| compound | theory | remark | work of separation [J/m²] |
|---|---|---|---|
| tetragonal Cr5B3(001)/cubic magnesium selenide (100) | r²SCAN+rVV10 | this method failed a lab check: work of separation | 2.06 |